Calculated properties

With DFT-LDA, we obtain for the (010) surface of MnBiS2Cl [Pnma] (5.7 Å film) (remark: not the ground state) a net magnetic moment μ of 1.00 μ_B/atom.
With GGA-PBEsol, we obtain for Hg_Zn in Mg₅ZnO₆ [P-3m1] (sublattice concentration 1/4) a substitution energy E_sub of 3.53 eV.